Q: What does RPBE give for an oxygen vacancy (V_O) in the vicinity of the β-Ga₂O₃(2̄01)/amorphous SiO₂ interface (6.1 Å into the β-Ga2O3 from interface 1, total charge 0, reaction: the O vacancy + H2 → 2 H on its cations) (remark: one path at one site in one model; the H2 is bound to the site; not checked against measurements)?
A: The saddle-point energy relative to the neutral site and H₂ at infinite separation is 2.30 eV and the energy change from the isolated neutral site and gaseous H₂ to the final state is 1.13 eV.